{"compound": "ScPdCu3Ni", "space_group": "R3m", "method": "DFT (r2SCAN)", "density of states within about 0.4 eV of the Fermi level [states/eV per atom]": 0.441, "highest zone-centre vibration of the computed cell [cm⁻¹]": 352.6, "energy of mixing from ScPdNi4 and ScPdCu4 in the F-43m structure [meV/atom]": -13.16}
{"compound": "CsCl-type cobalt monosilicide", "space_group": "Pm-3m, #221", "system": "uniaxial strain ε = +1% along [001]", "method": "hybrid DFT (HSE06)", "computed band gap [eV]": 0.0}
{"compound": "Al1 Ga1 Hg1 S3 Se1", "space_group": "P1, #1", "method": "DFT (r2SCAN)", "lowest optical phonon at the zone centre (negative if imaginary) [cm⁻¹]": 50.57, "mean electronic relative permittivity": 6.021, "long-wavelength refractive index (mean over directions)": 2.454}
{"compound": "MgIrGa", "space_group": "I4mm", "method": "DFT (PBEsol)", "volume [Å³/atom]": 15}
{"compound": "Br1 Cl3 Li2 Na2", "space_group": "P4/mmm, #123", "method": "DFT (PBEsol)", "hole mass (harmonic mean over directions) [m_e]": 1.171, "shear modulus (Hill average) [GPa]": 17.14, "Young's modulus (Hill average) [GPa]": 42.73, "highest zone-centre vibration of the computed cell [cm⁻¹]": 234.5, "Poisson's ratio (Hill average)": 0.247, "longitudinal speed of sound in a polycrystal [km/s]": 4.510}
{"compound": "NbSe (niobium monoselenide)", "space_group": "P63/mmc, #194", "method": "DFT (r2SCAN)", "volume [Å³/atom]": 18}
{"compound": "Al1 Ba1 Ga2 Hg1", "space_group": "I-4m2, #119", "method": "optPBE-vdW", "formation energy [eV/atom]": -0.4}
{"compound": "Hf1 Y1 Zr2", "space_group": "Cmmm, #65", "method": "PET-MAD-S 1.6 (machine-learned potential)", "remark": "without LO-TO splitting", "highest zone-center phonon frequency [cm-1]": 156}